First-principles data

free-standing rutile (P42/mnm) TiO$_{2}$(101) slab with 6 cation layers, 2×1 surface unit cell, area 50 Å², H$_{2}$O adsorbed on both sides, 7 on each
functional: r2SCAN+rVV10
remark: not checked against measurements; some molecules are loosely bound and turn easily; sensitive to the arrangement of H
average bond length d$_{avg}$ of O coordinated to 2 metal atoms at the surface with lower E$_{vac}$: 1.85 angstrom
Bader charge averaged over O sites bound to 2 cations on the face of lower vacuum level: -1.13 e
average bond length d$_{avg}$ of O coordinated to 3 metal atoms at the surface with lower E$_{vac}$: 1.97 angstrom
Bader charge averaged over O sites bound to 3 cations on the face of lower vacuum level: -1.19 e
⟨d(OH–cation)⟩ for OH bound to 1 cation (lower-vacuum-level surface): 1.95 angstrom
mean q$_{Bader}$ of OH bound to 1 cation (face with lower E$_{vac}$): -0.62 e

polar o-phase (Pca21) HfO$_{2}$ (111) film with 4 layers of metal ions and vacuum on both sides, polarization along c, 1 OH⁻ adsorbed on the positive surface and 1 H⁺ on the negative surface per 45 Å² cell
functional: r2SCAN+rVV10
remark: not checked against measurements
average metal–oxygen bond distance for O bonded to 2 cations at the positively poled surface: 2.02 angstrom
mean Bader charge of 2-coordinate oxygen at the positively polarised face: -1.28 e
average metal–oxygen bond distance for O bonded to 3 cations at the positively poled surface: 2.16 angstrom
mean Bader charge of 3-coordinate oxygen at the positively polarised face: -1.33 e
average metal–oxygen bond distance for O bonded to 4 cations at the positively poled surface: 2.18 angstrom
mean Bader charge of 4-coordinate oxygen at the positively polarised face: -1.34 e

a free-standing (101) film of 8 cation layers cut from monoclinic (P21/c) ZrO2, bare
functional: r2SCAN+rVV10
remark: not checked against measurements
average bond length of 2-fold coordinated surface O: 2.00 angstrom
average net atomic charge (Bader) of surface oxygen with 2 cation neighbors: -1.27 e
average bond length of 3-fold coordinated surface O: 2.14 angstrom
average net atomic charge (Bader) of surface oxygen with 3 cation neighbors: -1.32 e

a free-standing (111) film of 6 cation layers cut from polar orthorhombic (Pca21) Hf0.5Zr0.5O2, polar axis c, Hf and Zr in alternate planes, bare
functional: r2SCAN+rVV10
remark: not checked against measurements
average metal–oxygen bond distance for O bonded to 2 cations at the positively poled surface: 2.05 angstrom
mean Bader charge of 2-coordinate oxygen at the positively polarised face: -1.31 e
average metal–oxygen bond distance for O bonded to 3 cations at the positively poled surface: 2.15 angstrom
mean Bader charge of 3-coordinate oxygen at the positively polarised face: -1.34 e
average metal–oxygen bond distance for O bonded to 4 cations at the positively poled surface: 2.18 angstrom
mean Bader charge of 4-coordinate oxygen at the positively polarised face: -1.35 e

freestanding GeO$_{2}$ thin film with (001) surfaces and 4 cation layers derived from the orthorhombic α-PbO$_{2}$-type structure (Pbcn), indexing cell: 4.3 × 5.3 × 4.8 Å, adsorbates: none
functional: r2SCAN+rVV10
remark: not checked against measurements; it may have no barrier to the lower form; only metastable
average bond length of 2-fold coordinated surface O: 1.82 angstrom
average net atomic charge (Bader) of surface oxygen with 2 cation neighbors: -1.23 e